First-principles data

At the r2SCAN+DMFT at 600 K with no U on the anions level, TaCaN$_2$ in R$\bar{3}$m, No. 166 (double counting: following, bands: r2scan, kelvin: 600, wavelength: 633) shows a band gap in the paramagnetic state (DMFT optics) of 0.0 eV, a DMFT reflectance at 633 nm of 37 %, a DMFT-calculated linear absorption coefficient for 633 nm light of 32.9 per μm, a ∫σ$_{DMFT}$(ω)dω/∫σ$_{band}$(ω)dω for ħω below 0.5 eV of 97 %, a DMFT solar absorptance of a flat metal surface of 50 % and a daylight transmittance at a film thickness of 10 nm from dynamical mean-field theory of 62 %. At the r2SCAN+DMFT at 600 K with J = 0.1 eV and no U on the anions level, TiYO$_3$ in Pnma, No. 62 (j: 0.1, double counting: following, bands: r2scan, kelvin: 600, wavelength: 633) (remark: as a metal, which may be false) shows a band gap in the paramagnetic state (DMFT optics) of 0.0 eV, a DMFT reflectance at 633 nm of 11 %, a DMFT-calculated linear absorption coefficient for 633 nm light of 4.7 per μm, a ∫σ$_{DMFT}$(ω)dω/∫σ$_{band}$(ω)dω for ħω below 0.5 eV of 13 %, a DMFT solar absorptance of a flat metal surface of 89 % and a T$_{vis}$ of a 10 nm metal film from DMFT of 90 %. As measured, TiYO3 (orthorhombic perovskite, Pnma) has a band gap of 1.0 eV (Mott gap). At the r2SCAN+DMFT at 600 K with a fixed double counting level, FeYB$_2$ in Pnma, No. 62 (double counting: fixed, bands: r2scan, kelvin: 600, wavelength: 5000) shows a band gap in the paramagnetic state (DMFT optics) of 0.0 eV, a DMFT reflectance at 5000 nm of 76 %, a DMFT-calculated linear absorption coefficient for 5000 nm light of 18.0 per μm, a ∫σ$_{DMFT}$(ω)dω/∫σ$_{band}$(ω)dω for ħω below 0.5 eV of 93 %, an α$_{sol}$ (flat surface, DMFT) of 49 % and a T$_{vis}$ of a 10 nm metal film from DMFT of 28 %. At the r2SCAN+DMFT at 600 K with no U on the anions level, rutile rhenium dioxide (double counting: following, kelvin: 600, wavelength: 633) shows a band gap in the paramagnetic state (DMFT optics) of 0.0 eV, a DMFT reflectance at 633 nm of 74 %, a DMFT-calculated linear absorption coefficient for 633 nm light of 66.5 per μm, a ∫σ$_{DMFT}$(ω)dω/∫σ$_{band}$(ω)dω for ħω below 0.5 eV of 85 %, a DMFT solar absorptance of a flat metal surface of 30 % and a T$_{vis}$ of a 10 nm metal film from DMFT of 59 %. According to r2SCAN+DMFT at 600 K with no U on the anions and a fixed double counting, FeMnNS in Pna2$_1$, No. 33 (double counting: fixed, bands: r2scan, kelvin: 600, wavelength: 5000) (remark: as a metal, which may be false) has a band gap in the paramagnetic state (DMFT optics) of 0.0 eV, a DMFT reflectance at 5000 nm of 82 %, a DMFT-calculated linear absorption coefficient for 5000 nm light of 25.0 per μm, a ∫σ$_{DMFT}$(ω)dω/∫σ$_{band}$(ω)dω for ħω below 0.5 eV of 77 %, an α$_{sol}$ (flat surface, DMFT) of 43 % and a T$_{vis}$ of a 10 nm metal film from DMFT of 40 %. According to r2SCAN+DMFT at 600 K with no U on the anions and a fixed double counting, Mn$_6$Cu$_2$LiTe$_9$ in Imm2, No. 44 (double counting: fixed, bands: r2scan, kelvin: 600, wavelength: 5000) has a band gap in the paramagnetic state (DMFT optics) of 0.0 eV, a DMFT reflectance at 5000 nm of 74 %, a DMFT-calculated linear absorption coefficient for 5000 nm light of 16.0 per μm, a ∫σ$_{DMFT}$(ω)dω/∫σ$_{band}$(ω)dω for ħω below 0.5 eV of 67 %, an α$_{sol}$ (flat surface, DMFT) of 66 % and a T$_{vis}$ of a 10 nm metal film from DMFT of 53 %. According to r2SCAN+DMFT at 600 K with J = 1.2 eV, no U on the anions and a fixed double counting, Fe$_2$Mn$_3$N$_3$ in I4/mmm, No. 139 (j: 1.2, double counting: fixed, bands: r2scan, kelvin: 600, wavelength: 5000) has a band gap in the paramagnetic state (DMFT optics) of 0.0 eV, a DMFT reflectance at 5000 nm of 79 %, a DMFT-calculated linear absorption coefficient for 5000 nm light of 20.9 per μm, a ∫σ$_{DMFT}$(ω)dω/∫σ$_{band}$(ω)dω for ħω below 0.5 eV of 48 %, a DMFT solar absorptance of a flat metal surface of 49 % and a T$_{vis}$ of a 10 nm metal film from DMFT of 36 %. According to r2SCAN+DMFT at 600 K with no U on the anions and a fixed double counting, Mn$_2$Li$_2$GeAs in P4mm, No. 99 (double counting: fixed, bands: r2scan, kelvin: 600, wavelength: 5000) has a band gap in the paramagnetic state (DMFT optics) of 0.0 eV, a DMFT reflectance at 5000 nm of 71 %, a DMFT-calculated linear absorption coefficient for 5000 nm light of 16.2 per μm, a ∫σ$_{DMFT}$(ω)dω/∫σ$_{band}$(ω)dω for ħω below 0.5 eV of 69 %, an α$_{sol}$ (flat surface, DMFT) of 52 % and a T$_{vis}$ of a 10 nm metal film from DMFT of 35 %. At the r2SCAN+DMFT at 600 K with no U on the anions and a fixed double counting level, Co$_2$KSb$_2$ in I4/mmm, No. 139 (double counting: fixed, bands: r2scan, kelvin: 600, wavelength: 5000) shows a band gap in the paramagnetic state (DMFT optics) of 0.0 eV, a DMFT reflectance at 5000 nm of 79 %, a DMFT-calculated linear absorption coefficient for 5000 nm light of 23.3 per μm, a ∫σ$_{DMFT}$(ω)dω/∫σ$_{band}$(ω)dω for ħω below 0.5 eV of 94 %, an α$_{sol}$ (flat surface, DMFT) of 53 % and a T$_{vis}$ of a 10 nm metal film from DMFT of 44 %. At the r2SCAN+DMFT at 600 K with no U on the anions and a fixed double counting level, CoNaAs in P4/nmm, No. 129 (double counting: fixed, bands: r2scan, kelvin: 600, wavelength: 5000) shows a band gap in the paramagnetic state (DMFT optics) of 0.0 eV, a DMFT reflectance at 5000 nm of 88 %, a DMFT-calculated linear absorption coefficient for 5000 nm light of 29.8 per μm, a ∫σ$_{DMFT}$(ω)dω/∫σ$_{band}$(ω)dω for ħω below 0.5 eV of 91 %, an α$_{sol}$ (flat surface, DMFT) of 56 % and a T$_{vis}$ of a 10 nm metal film from DMFT of 60 %. At the r2SCAN+DMFT at 600 K with no U on the anions and a fixed double counting level, Mn$_2$LiTe$_3$ in P6$_3$22, No. 182 (double counting: fixed, bands: r2scan, kelvin: 600, wavelength: 5000) shows a band gap in the paramagnetic state (DMFT optics) of 0.0 eV, a DMFT reflectance at 5000 nm of 76 %, a DMFT-calculated linear absorption coefficient for 5000 nm light of 18.3 per μm, a ∫σ$_{DMFT}$(ω)dω/∫σ$_{band}$(ω)dω for ħω below 0.5 eV of 98 %, an α$_{sol}$ (flat surface, DMFT) of 54 % and a T$_{vis}$ of a 10 nm metal film from DMFT of 42 %. According to r2SCAN+DMFT at 600 K with no U on the anions, Ti$_9$Mg$_7$N$_{16}$ in R$\bar{3}$m, No. 166 (double counting: following, bands: r2scan, kelvin: 600, wavelength: 5000) has a band gap in the paramagnetic state (DMFT optics) of 0.0 eV, a DMFT reflectance at 5000 nm of 86 %, an α$_{sol}$ (flat surface, DMFT) of 71 % and a T$_{vis}$ of a 10 nm metal film from DMFT of 66 %. At the r2SCAN+DMFT at 600 K with a fixed double counting level, CoCaGe in P4/nmm, No. 129 (double counting: fixed, bands: r2scan, kelvin: 600, wavelength: 5000) shows a band gap in the paramagnetic state (DMFT optics) of 0.0 eV, a DMFT reflectance at 5000 nm of 86 %, a DMFT-calculated linear absorption coefficient for 5000 nm light of 26.7 per μm, a ∫σ$_{DMFT}$(ω)dω/∫σ$_{band}$(ω)dω for ħω below 0.5 eV of 89 %, an α$_{sol}$ (flat surface, DMFT) of 52 % and a T$_{vis}$ of a 10 nm metal film from DMFT of 40 %. According to r2SCAN+DMFT at 600 K with a fixed double counting, IrW$_2$B$_6$ in Cmcm, No. 63 (double counting: fixed, kelvin: 600, wavelength: 633) has a band gap in the paramagnetic state (DMFT optics) of 0.0 eV, a DMFT reflectance at 633 nm of 45 %, a DMFT-calculated linear absorption coefficient for 633 nm light of 46.6 per μm, a ∫σ$_{DMFT}$(ω)dω/∫σ$_{band}$(ω)dω for ħω below 0.5 eV of 95 %, a DMFT solar absorptance of a flat metal surface of 52 % and a T$_{vis}$ of a 10 nm metal film from DMFT of 25 %. At the r2SCAN+DMFT at 600 K with no U on the anions level, Ni3In2SbO8 in R-3m (double counting: following, bands: r2scan, kelvin: 600, wavelength: 5000) shows a band gap in the paramagnetic state (DMFT optics) of 0.0 eV, a DMFT reflectance at 5000 nm of 92 %, a DMFT-calculated linear absorption coefficient for 5000 nm light of 26.3 per μm, a ∫σ$_{DMFT}$(ω)dω/∫σ$_{band}$(ω)dω for ħω below 0.5 eV of 71 %, an α$_{sol}$ (flat surface, DMFT) of 74 % and a T$_{vis}$ of a 10 nm metal film from DMFT of 92 %.